{"formula": "electron-impact cracking of NiCl2(NH3) gas to NiCl2⁺ + NH3 + 2e⁻", "xc": "B2GP-PLYP-D3(BJ)//ωB97X-D3(BJ)", "remark": "not checked against measurements; a ground state's spin is unsure", "thermochemical threshold at 0 K [eV]": 12.67}
{"formula": "the gas-phase dissociative electron attachment e⁻ + PH2(SiH3) → PH(SiH3) + H⁻", "xc": "CCSD(T)//ωB97X-D3(BJ)", "remark": "not checked against measurements", "thermochemical threshold at 0 K [eV]": 2.73}
{"formula": "the gas-phase dissociative ionization e⁻ + ZrMeCl → ZrMe + Cl⁺ + 2 e⁻", "xc": "B2GP-PLYP-D3(BJ)//ωB97X-D3(BJ)", "remark": "not checked against measurements; a ground state's spin is unsure; spin-contaminated", "thermochemical threshold at 0 K [eV]": 18.14}
{"formula": "the gas-phase dissociative ionization e⁻ + Nb(O)H → NbO⁺ + H + 2 e⁻", "xc": "CCSD(T)//ωB97X-D3(BJ)", "remark": "not checked against measurements; some of this molecule's thresholds have a large triples correction", "thermochemical threshold at 0 K [eV]": 9.89}
{"formula": "dissociative ionization of gaseous CH3CF2CH3 into CH3CFCH3 + F⁺ + 2 e⁻ by electron impact", "case": "parent molecule: 2,2-difluoropropane", "xc": "CCSD(T)//ωB97X-D3(BJ)", "thermochemical threshold at 0 K [eV]": 22.55}
{"formula": "loss of Cl⁻ from TaCl5(C2H4) on gas-phase electron attachment to leave neutral TaCl4(C2H4)", "xc": "PBE0-D3(BJ)//ωB97X-D3(BJ)", "remark": "not checked against measurements", "thermochemical threshold at 0 K [eV]": -0.13}
{"formula": "gas-phase ion-pair formation e⁻ + Ir(MeCp)(C4H6) → Ir(C4H6)⁺ + MeCp⁻ + e⁻", "case": "ligand: butadiene", "xc": "ωB97M-V//ωB97X-D3(BJ)", "remark": "not checked against measurements", "thermochemical threshold at 0 K [eV]": 10.13}
{"formula": "gas-phase ion-pair dissociation e⁻ + MoClBr3 → MoBr3⁺ + Cl⁻ + e⁻", "xc": "ωB97M-V//ωB97X-D3(BJ)", "remark": "not checked against measurements", "thermochemical threshold at 0 K [eV]": 8.59}
{"formula": "gas-phase dissociative electron attachment e⁻ + SnCl(OEt) → Sn(OEt) + Cl⁻", "xc": "CCSD(T)//ωB97X-D3(BJ)", "remark": "not checked against measurements", "thermochemical threshold at 0 K [eV]": 0.64}
{"formula": "the gas-phase dissociative ionization e⁻ + InBr3(CO) → InBr2(CO)⁺ + Br + 2 e⁻", "xc": "ωB97M-V//ωB97X-D3(BJ)", "remark": "not checked against measurements", "thermochemical threshold at 0 K [eV]": 10.67}
{"formula": "gas-phase dissociative electron attachment e⁻ + Hf(OMe)4 → Hf(OMe)3⁻ + OCH3", "xc": "ωB97M-V//ωB97X-D3(BJ)", "remark": "not checked against measurements", "thermochemical threshold at 0 K [eV]": 4.75}
{"formula": "the gas-phase dissociative electron attachment e⁻ + Ta(CF3)Cl4 → TaCl4 + CF3⁻", "xc": "B2GP-PLYP-D3(BJ)//ωB97X-D3(BJ)", "remark": "not checked against measurements", "thermochemical threshold at 0 K [eV]": 0.53}
{"formula": "gas-phase dissociative electron attachment e⁻ + Ir(EtCp)(CO)2 → Ir(CO)2⁻ + EtCp", "xc": "r2SCAN-D4//ωB97X-D3(BJ)", "remark": "not checked against measurements", "thermochemical threshold at 0 K [eV]": 1.82}
{"formula": "gas-phase EI fragmentation SF3Br + e⁻ → [SF3]⁺ + Br + 2e⁻", "xc": "B2GP-PLYP-D3(BJ)//ωB97X-D3(BJ)", "remark": "not checked against measurements", "thermochemical threshold at 0 K [eV]": 10.05}
{"formula": "gas-phase dissociative electron attachment e⁻ + Sn(acac)2 → Sn(acac)⁻ + acac", "case": "acac: acetylacetonato", "xc": "B2GP-PLYP-D3(BJ)//ωB97X-D3(BJ)", "remark": "not checked against measurements; a ground state's spin is unsure", "thermochemical threshold at 0 K [eV]": 3.37}
{"formula": "gas-phase dissociative electron attachment e⁻ + Ta(NEt)Cl3 → Ta(NEt)Cl2⁻ + Cl", "xc": "B2GP-PLYP-D3(BJ)//ωB97X-D3(BJ)", "remark": "not checked against measurements", "thermochemical threshold at 0 K [eV]": 3.55}